Computed values

| Crystal | Theory | Minimum bond length from adsorbed-species silicon to surface platinum [Å] | C–H bond length in the adsorbate [Å] | C–Si bond length in the adsorbate [Å] | Si–H bond length in the adsorbate [Å] |
|---|---|---|---|---|---|
| Pt(111) with adsorbed SiH₂CH₃ | rev-vdW-DF2 | 2.35 | 1.10 | 1.88 | 1.50 |